PBEsol gives beta-Pt2Si a cell parameter a of 6.488 Å, a cell length c of 3.547 Å, a ρ_calc of 16.11 g/cc, a mean nearest-neighbor separation of 2.417 Å, a shortest Pt–neighbor distance in the first coordination shell of 2.369 Å and a first-shell Pt bond distance (max.) of 2.839 Å. When it is measured, a = 6.44, c = 3.573 Å (Fe2P type) and the density is 16.271 g/cm³ (β, Fe2P type, X-ray density).

r²SCAN gives VGeSi (Fdd2) (+0.75% uniaxial strain along [100]) a cell parameter a of 4.674 Å, a b of 8.464 Å, a cell length c of 8.222 Å, a ρ_calc of 6.193 g/cc, a mean nearest-neighbor separation of 2.501 Å and a shortest Ge–neighbor distance in the first coordination shell of 2.492 Å.